[PBEsol with a finer k-mesh on r2SCAN+rVV10 geometries] short-circuited Pt/PbTiO3/Pt heterostructure (tetragonal P4mm film, all layers (001)-oriented), 17 cation planes thick, ending in TiO2, fcc Pt strained to fit the film, abrupt single-domain model, with Zr in place of all the outermost cations at its top interface, polarized toward the top interface (remark: the same calculation in HSE06 missed its lab check; a band edge is near the Fermi level in r2SCAN+rVV10, so carriers may spill into the film): Schottky barrier for electrons ΦBn (P away from the contact) = 0.86 eV, electron barrier Φe at the interface with positive bound polarization charge = 1.50 eV, EF − EV at the interface that the polarisation points away from = 0.86 eV, Φp (P pointing toward the interface) = 0.22 eV
[r2SCAN + T-matrix and Boltzmann transport] rutile GeO2, C-on-O substitution, neutral, 1e20 defects/cm³, averaged over directions (remark: this method missed its lab check; the change in the bonds probably reaches beyond the atoms calculated): phonon thermal conductivity degradation (T = 300 K) = 13 %, defect-induced thermal resistivity at 300 K = 2.9 m K/kW
[r2SCAN ΔSCF] Si, pair made of a substitutional Ge impurity and interstitial N, charge +1, atom: Si with 1 N at 1.78 Å, 2 Si at 2.33 Å and 1 Ge at 2.53 Å, 1.8 Å from the defect (remark: such values missed their lab check; one k-point can split like atoms by about 0.3 eV; the frozen core may make Si's shifts 10 to 20% too large): Si 2p core-level shift relative to the perfect crystal = 1.18 eV, initial-state contribution to the Si 2p core-level shift relative to the perfect crystal = 1.08 eV, final-state term of the Si 2p CLS (referenced to the defect-free bulk) = 0.10 eV
[DFT-PBEsol] polar orthorhombic (Pca21) Hf0.5Zr0.5O2 with La on 3.12% of the cation sites and F on 1.56% of the anion sites, stress-free, one quasi-random Zr16Hf15LaO63F cell (remark: not checked against measurements): unit-cell dimension a = 5.259 Å, unit-cell edge b = 5.057 Å, c-axis lattice parameter = 5.081 Å
[r2SCAN+rVV10] polar orthorhombic (Pca21) HfO2, clamped to the polar phase's (111) plane at +3% biaxial strain, in its own lowest orientation (remark: not checked against measurements): shortest pseudocubic lattice parameter = 5.083 Å, intermediate axis length of the pseudocubic unit cell = 5.091 Å, pseudocubic long-axis length = 5.307 Å
[CCSD(T)//ωB97X-D3(BJ)] gaseous AlMe2(SiMe3), name: dimethyl(trimethylsilyl)aluminium (remark: not checked against measurements): vertical ionisation energy (VIE) = 8.39 eV, ionization energy (adiabatic) = 7.58 eV, adiabatic electron affinity EA_ad = 0.35 eV, vertical photodetachment energy of the anion = 1.00 eV
[HSE06 on r2SCAN+rVV10 geometries] polar o-HfO2 with 3.12% of the cations replaced by Ca and 1.56% of the O sites left vacant as compensation, (001) film at +1% biaxial strain, one quasi-random Hf31CaO63 cell, lowest unconstrained path found for polarization reversal in 32 formula units: computed band-gap energy (at the transition state) = 5.23 eV
[one-shot HSE06 on r2SCAN+rVV10 orbitals and geometries] T-phase (P42/nmc) ZrO2 (101) film with 6 layers of metal ions and vacuum on both sides, indexed on a 3.6 × 3.6 × 5.2 Å cell, bare, doped with 1 Al for Zr and 1 interstitial H per 45 Å² cell, dopants in the middle layers (remark: not checked against measurements; the doped film is only metastable; the k-mesh can miss a band edge): ionisation energy on the higher-vacuum-level side = 7.89 eV, ionization potential (IP) at the face with the lower vacuum level = 7.77 eV, electron affinity referenced to the higher of the slab's two vacuum levels = 2.42 eV, EA (lower-vacuum-level face) = 2.30 eV, computed band-gap energy (counting any surface states) = 5.47 eV
[HSE06 (partly with r2SCAN force constants) + T-matrix and Boltzmann transport] 3C-SiC (F-43m), Br on C's site, charge +3, no free-carrier scattering, 1e20 defects/cm³ (remark: the same calculation in r2SCAN missed its lab check on dopants that give free carriers; the defect's scattering is probably a little low; may not be converged in the phonon mesh; from a small supercell, whose images affect the defect strongly): phonon thermal conductivity degradation (T = 300 K) = 62 %, defect-induced thermal resistivity at 300 K = 3.0 m K/kW
[r2SCAN+rVV10] freestanding (001)-oriented monoclinic Hf0.5Zr0.5O2 (P21/c) thin film with a thickness of 6 cation layers, Hf and Zr in alternate planes, 1×2 cell, bare (remark: not checked against measurements): CN_eff (cation layer 1 from the surface, two-face average) = 4.9, CN_eff (cation layer 2 from the surface, two-face average) = 6.5, CN_eff (cation layer 3 from the surface, two-face average) = 6.7
[scalar-relativistic PBE0] free pair of neutral xenon and osmium atoms, lowest electronic state found, classical scattering by the repulsive part of the potential, by centre-of-mass energy (remark: not checked against measurements): diffusion cross-section Q⁽¹⁾ at E = 100 eV = 5.82 Å², diffusion cross-section Q⁽¹⁾ at E = 300 eV = 3.82 Å², diffusion cross-section Q⁽¹⁾ at E = 1000 eV = 2.20 Å², diffusion cross-section Q⁽¹⁾ at E = 3000 eV = 1.24 Å²
[r2SCAN with semicore states] amorphous In-Ga-Zn oxide (In:Ga:Zn = 5:1:6), O atom (bonded to 4 Zn at 1.89 to 2.09 Å), defect-free, quenched sample 3 (remark: such values missed their lab check; a learned potential made the glass): C_Q(¹⁷O) = -2.81 MHz
[r2SCAN+rVV10] RuO4 adsorbed on bare bixbyite Y2O3(111), coverage 0.52 per nm², intact (remark: the gap nearly closes, so it's sensitive to the cell and method): Bader net charge on the adsorbed molecule or its fragments = -0.76 e, change in vacuum level on adsorption = 0.43 eV, adsorbate magnetic moment, Hirshfeld spin analysis, magnitude = 0.74 μB
[r2SCAN+rVV10] Si28B6P4O75 glass (a borophosphosilicate with Si, B and P in the atomic proportions 14:3:2), one Cl2 molecule, at one cell's bottleneck, in a ring of 7 Si, 3 B, 1 P and 11 O atoms, centred 1.73 Å from the nearest atom of the undisturbed glass, closest contact Cl to B 2.62 Å, at the transition state (remark: the glass is a bond-switching model; bonds of the glass change): ω_harm of the guest (highest mode, fixed host) = 580 1/cm, 2nd highest harmonic normal-mode frequency of the gas species with the glass network fixed = 180 1/cm, harmonic vibrational frequency of the guest's 3rd highest mode with the glass atoms frozen = 180 1/cm, guest harm. vib. freq. (4th highest, glass fixed) = 150 1/cm, guest harm. vib. freq. (5th highest, glass fixed) = 110 1/cm
[RPBE//rev-vdW-DF2] the reaction CH3CNHC* → CH3CNC* + H* on Ru(10-15) (remark: not checked against measurements): reaction energy relative to isolated adsorbed species, without coadsorbate interactions = -0.07 eV
[DFT (r2SCAN)] LiTaO3 (R3c, No. 161), LiNbO3-type structure, in compression along [0001], other stresses relaxed: deformation energy (0.8% compressive strain) = 0.5 meV atom⁻¹, deformation energy (2% compressive strain) = 3.2 meV atom⁻¹, deformation energy (4% compressive strain) = 12.7 meV atom⁻¹, deformation energy (6% compressive strain) = 28.8 meV atom⁻¹, deformation energy (8% compressive strain) = 51.6 meV atom⁻¹, deformation energy (10% compressive strain) = 81.3 meV atom⁻¹
[DD-r2SCAN] diamond (C), lattice vacancy, net spin 2 μB at charge 0 and 3 μB at charge -1, in a metastable form at charge 0 (remark: such values missed their lab check): vertical transition energy for radiative electron capture, initial charge state 0 = 3.22 eV, E_abs for electron photoemission to the conduction band from q = -1 (vertical) = 3.45 eV, vertical photoluminescence energy for hole capture at charge -1 = 2.14 eV, vertical absorption energy for exciting a valence band electron to the defect at charge 0 = 2.36 eV
[RPBE] B1 ZrN, Cr-on-Zr substitution (remark: not checked against measurements): principal value of the isotropic elastic dipole tensor, P (positive = expansive) = -7.4 eV
[rev-vdW-DF2] the reaction AlHF2* → AlF2* + H* on Al/Ni-terminated NiAl(110) (remark: this method puts whole depositions too far uphill): reaction energy relative to isolated adsorbed species, without coadsorbate interactions = -0.12 eV
[B2GP-PLYP-D3(BJ)//ωB97X-D3(BJ)] gaseous MoOCl(NH2), name: amidochlorooxomolybdenum (remark: not checked against measurements; a ground state's spin is unsure): ionization energy (adiabatic) = 7.90 eV, EA_vert = 1.23 eV, adiabatic electron affinity EA_ad = 1.51 eV
[r2SCAN on HSE06 geometries] α-Al2O3 (R-3c, No. 167), O self-interstitial, charge +2, spin 1, about C1 symmetry, nucleus: O with 4 Al at 1.88 to 2.02 Å, 3.48 Å from the atom with the most spin (remark: a lower, rearranged state exists; the ground state is unsure; in a test radical the isotropic part was over 25% off the all-electron value): a_iso(¹⁷O) = -3.81 MHz, ¹⁷O dipolar hyperfine coupling T (A∥ = a_iso + 2T) = -2.61 MHz
[PBEsol (partly with r2SCAN force constants) + T-matrix and Boltzmann transport] ZnInGaO4 (R3m), V on In's site, ordered model, charge +2, no free-carrier scattering, averaged over directions (remark: the same calculation in r2SCAN missed its lab check on dopants that give free carriers; the defect's scattering is probably a little low; the change in the bonds probably reaches beyond the atoms calculated; the real, disordered material conducts heat much less well): defect concentration for a 10% reduction in lattice thermal conductivity at 300 K = 2.4e+19 cm^-3, defect concentration for a 50% reduction in lattice thermal conductivity at 300 K = 4.9e+20 cm^-3
[transition-state theory on ωB97M-V//PBE0-D3(BJ)] gas-phase reaction P(NMe2)3 + H2O → P(NMe2)2(OH) + HNMe2 (remark: not checked against measurements; the barrier from the reactants' complex may be much higher): log10 of the pseudo-first-order rate constant in s⁻¹ at 100 Pa of co-reactant and 200 °C = -12.1, log10 of the pseudo-first-order rate constant in s⁻¹ at 100 Pa of co-reactant and 300 °C = -9.6, log10 of the pseudo-first-order rate constant in s⁻¹ at 100 Pa of co-reactant and 400 °C = -7.9
[RPBE on rescaled r2SCAN geometries] Cu (Fm-3m), free-standing 1.07 nm thick (100) film, 6 atomic layers, with 7.8 H atoms/nm² adsorbed in an ordered layer on the top face, 300 K, current along [011] (remark: not checked against measurements): width-normalized ballistic conductance = 9.81 G₀/nm, area-normalized ballistic conductance = 0.690 ×10¹⁵ S/m², ballistic conductance per unit area relative to bulk = 0.617, (σ/τ)/(σ/τ)_bulk at equal constant τ = 0.443, ballistic conductance normalised by that of the bare film for the same transport direction = 0.629